Computed values

With PBEsol, we obtain for RbLuAsI (R3m, #160) (at 2 GPa) a wavenumber of the lowest-lying optical phonon at the Brillouin zone centre (negative if imaginary) of 67.33 cm⁻¹, a direction-averaged optical dielectric constant of 6.647 and a n∞ (orientational average) of 2.578.

Calculations on copper gallium sulfide (P3m1, #156) (under biaxial strain of -2% in the (101̄0) plane) with PBE (remark: doubtful: the average over energy may be far from the value at the Fermi level itself, and can even change the other way) yield a density of states within about 0.2 eV of the Fermi energy of 0.132 states/eV per atom.